Calculated properties

[DFT-HSE06] tetragonal MnNd2BaS5 (space group I4/mcm) (remark: 4f levels left out): computed smallest valence-to-conduction band separation at the same k-point = 2.09 eV
[r2SCAN+rVV10] trigonal Pd3P2Se6S2 (space group P-3m1): computed electronic band gap = 1.4 eV